First-principles data

* Zr(NEtMe)4 adsorbed on bare Ti(0001), non-dissociative adsorption, θ = 0.64 nm⁻²: r2SCAN+rVV10 (remark: may include a change of the slab's magnetic state; the slab's magnetism is unchecked; the slab's magnetism is probably much exaggerated; at best metastable, as a reacted form is lower in r2SCAN+rVV10) largest adsorption-induced change in C-N bond length 0.034 Å